## surface reaction HCOOH* → CHOH* + O* on the (111) face of iridium at an initial methylcyclopentadienyl (MeCp) coverage of 1.9 nm⁻², 1.61 nm² cell
RPBE//rev-vdW-DF2 results
remark: the clean surface's cell may differ in width
ΔETS relative to the clean surface (gas-phase reference for both): 0.12 eV